Computed values

Within r2SCAN, hexagonal Zr₂Zn₂InGa (P-6m2) is found to have a shortest Zn–Ga bond length of 2.55 Å, a shortest Zn–In bond length of 2.55 Å and a shortest Zr–Zn bond length of 2.99 Å.
Within r2SCAN, hexagonal HfNi₃ (P6₃/mmc) is found to have an interband part of Im ε(ω) at a photon energy of 3 eV of 18 and an interband part of Im ε(ω) at a photon energy of 5 eV of 10.
MgGaO(BO3) (Pnma) was studied in r2SCAN+SOC, where its valence-band spin splitting equals 0.00 meV, its valence-band linear Rashba/Dresselhaus spin-splitting coefficient equals 0.00 eV Å, its conduction-electron spin splitting equals 0.00 meV and its coefficient α of the linear-in-k spin splitting in the conduction band equals 0.00 eV Å.
triclinic C₁₆H₁₇BrN₂O₄ (P-1) was studied in r2SCAN+rVV10, where its average QTAIM atomic volume of C equals 8.7 Å³, its average QTAIM atomic volume of H equals 6.4 Å³, its average QTAIM atomic volume of O equals 14.7 Å³, its average QTAIM atomic volume of N equals 13.3 Å³ and its average QTAIM atomic volume of Br equals 37.9 Å³.
SrNiPdAs2 (I-4m2) was studied in r2SCAN, where its interband part of Im ε(ω) at a photon energy of 0.5 eV equals 26, its interband part of Im ε(ω) at a photon energy of 0.75 eV equals 16, its interband part of Im ε(ω) at a photon energy of 1 eV equals 10, its interband part of Im ε(ω) at a photon energy of 1.25 eV equals 19, its interband part of Im ε(ω) at a photon energy of 1.5 eV equals 15 and its interband part of Im ε(ω) at a photon energy of 2 eV equals 12.
trigonal RhSF (P3m1) was studied in HSE06, where its computed smallest direct gap equals 3.01 eV and its computed SOC-corrected band gap equals 1.98 eV.
Within r2SCAN+SOC, tetragonal AgZnVO₄ (I-4) is found to have a r²SCAN bandgap including SOC of 2.42 eV.
Within r2SCAN, cubic Y₁₂Cu₆In (Im-3) is found to have an intensity reflection coefficient at 450 nm of 52 %, an intensity reflection coefficient at 550 nm of 54 %, an intensity reflection coefficient at 633 nm of 54 % and an intensity reflection coefficient at 650 nm of 55 %.